{"compound": "isolated S adatom on Re(0001)", "method": "r²SCAN+rVV10", "nearest-neighbor Re distance at the lowest-energy site [angstrom]": 2.37, "adatom z coordinate at its ground-state site, with the clean surface's topmost atom at z = 0 [angstrom]": 1.73, "net Bader charge at the lowest-energy adsorption site [e]": -0.71, "size of the adatom's Hirshfeld spin moment at its lowest-energy binding site [μB]": 0.00, "E_hcp − E_fcc [eV]": -0.163}